formula & case & functional & remark & core-level O 1s binding-energy shift (relative to its element's mean in the defect-free film) [eV] \\
\hline
reduced-density amorphous InGaZnO$_{4}$ (ρ = 5.53 g cm⁻³) & O atom (neighbours Zn at 1.93 Å (which has 4 O), Zn at 1.97 Å (4 O), Zn at 2.00 Å (4 O), Zn at 2.01 Å (5 O); 3.9 Å from the defect) at an O vacancy holding one H (charge -1; as H on metal; the missing O was bonded to 1 In, 2 Ga and 1 Zn; nearest metals Ga at 1.8 Å, In at 2.5 Å, Ga at 2.5 Å, Zn at 2.7 Å and Zn at 2.9 Å) & HSE06 ΔSCF on r2SCAN geometries & not checked against measurements; a learned potential made the glass; it may ionize in a larger cell; metals trap two of the electrons, and in HSE06 such forms are almost never as stable as charge +1; includes a lasting rearrangement of the glass; without the cell's charged background, about 0.2 eV higher per unit of positive charge & -0.55 \\